DFT results

Compound & System & Method & Remark & Result \\
\hline
a free-standing (-111) film of 6 cation layers cut from monoclinic (P21/c) HfO2 & bare, doped with 1 Al for Hf and 1 F for O per 44 Å² cell, dopants in the middle layers & PBEsol on r²SCAN+rVV10 geometries & not checked against measurements & solution energy (taking up corundum and HF and giving off monoclinic HfO2 and H2O) 0.534 eV per Al; doping-induced change in vacuum-level offset (absolute value) 0.06 eV \\
free-standing (001) slab of polar orthorhombic (Pca21) ZrO2 with 6 cation layers & c polar, 53 Å² 1×2 cell, 2 × (OH⁻ on the P+ surface, H⁺ on the P− surface), 2 Al replacing Zr in the outermost cation layer at P−, 1 oxygen vacancy per cell & r²SCAN on r²SCAN+rVV10 geometries & not checked against measurements; includes a lasting rearrangement of the host & energy of solution with corundum consumed and monoclinic ZrO2 released 0.074 eV per Al \\